According to DFT-PBEsol, Mn replacing Co (MnCo) (next to 6 Ge and 3 Hf) in HfCoGe (P-62c) (substitution level 1/12) has a lattice constant a of 6.728 Å, a lattice constant c of 6.751 Å, a mean distance from the doped site to its 9 nearest neighbours of 2.542 Å and a change in volume per atom of 0.310 %.
According to DFT-PBEsol, Sb substituting for Nb in Ba2DyNbO6 (Fm-3m) (1 in 4) has a lattice constant a of 8.412 Å, a mean distance from the doped site to its 6 nearest neighbours of 1.999 Å and a change in volume per atom of -0.022 %.